According to PBEsol, a (100) film of Ca3Mg2Al7 (about 14 Å thick (on the ordered crystal's own axes), with Cd for the outermost Al) (remark: doubtful: a label or description may not fit the structure that was computed) has a thickness t measured between outermost atomic centres of 12.70 angstrom and a nearest-neighbour distance from a substitution site to the rest of the slab of 2.852 angstrom.
At the SevenNet-l3i5 (machine-learned potential) level, Cd2Cl7Rb3 in No. 139 shows a single-crystal elastic constant C44 of 6.01 GPa, a polycrystalline Poisson's ratio ν (Hill average) of 0.314, a speed of sound (longitudinal, polycrystalline) of 3.169 km s⁻¹, an isotropic aggregate VS of 1.649 km s⁻¹ and a Debye temperature ΘD from the average sound velocity of 174.0 K.
According to vdW-DF-cx, Au substituting for Pd (site 1 of 4) in MoPd9Ag2 in P4/mmm (1 in 18) has a mean density of states in a window of roughly ±0.4 eV centred on EF of 1.018 states/eV per atom.
At the r2SCAN level, Bi4La5Sb in No. 71 shows a mean density of states in a window of roughly ±0.4 eV centred on EF of 0.126 states/eV per atom.